{"compound": "BaCdAg₂Te₂F₂", "space_group": "P4mm", "method": "LDA", "energy of formation [eV/atom]": -1.48}
{"compound": "C₄H₁₂Pb", "space_group": "Pnma", "method": "HISS", "theoretical band gap [eV]": 5.88}
{"compound": "HfFe₂Sn₃", "space_group": "Cmmm", "method": "LAK", "density of states within about 0.2 eV of the Fermi level [states/eV per atom]": 0.692}
{"compound": "LaOBr", "space_group": "P4/nmm", "method": "rev-vdW-DF2", "hole mass (harmonic mean over directions) [m_e]": 0.730}
{"compound": "Ta₂Au", "space_group": "Fmmm", "method": "RPA@r²SCAN", "energy of formation [eV/atom]": -0.09}
{"compound": "BaMgF₄", "space_group": "Cmcm", "method": "PBEsol", "remark": "doubtful: two programs disagree under PBEsol", "hole mass (harmonic mean over directions) [m_e]": 4.411}
{"compound": "TiAl₃Cu₁₂", "space_group": "Fmm2", "method": "PET-OMAD-S (machine-learned potential)", "volume [Å³/atom]": 12.1}
{"compound": "BaCaRuInO₆", "space_group": "F4̄3m", "method": "HSE06", "remark": "not the ground state", "density [g/cm³]": 6.157, "mean distance to the nearest neighbour [Å]": 2.132, "lattice constant a [Å]": 8.082, "mean distance from the In site to its 6 nearest neighbours [Å]": 2.114}
{"compound": "BaSrScFeO₆", "space_group": "F4̄3m", "method": "r2SCAN", "mean electron mass [m_e]": 0.92}
{"compound": "LaLuAsBi", "space_group": "R3m", "system": "+3% biaxial strain in the (0001) plane", "method": "PBEsol", "density of states within about 0.2 eV of the Fermi level [states/eV per atom]": 0.170, "mean Fermi velocity [10⁵ m/s]": 5.545, "energy relative to the unstrained cell [meV/atom]": 13.71, "mean in-plane stress, positive in tension [GPa]": 2.570}
{"compound": "WTi₂Se₆", "space_group": "P3̄1m", "method": "SCAN", "volume [Å³/atom]": 21.4}
{"compound": "PbO", "space_group": "Pnma", "measured": "PbO (α, P4/nmm): band gap = 1.96 eV (direct)", "method": "HSE06", "theoretical band gap [eV]": 2.53}